Calculated properties

* Cr2 Ir3 (I4/mmm, tetragonal): r2SCAN formation energy 0.0 eV per atom
* Ag5 Hf1 (P4/mmm, tetragonal): HSE06 (remark: doubtful: it includes the strain energy of another functional's geometry) formation energy 0.1 eV per atom
* Al1 Co1 Ta1 (P$\bar{6}$2m, hexagonal): r2SCAN formation energy -0.3 eV per atom
* Au5 Ba2 Bi1 Sb2 (P$\bar{4}$m2, tetragonal): LDA (remark: doubtful: it includes the strain energy of another functional's geometry) formation energy -0.4 eV per atom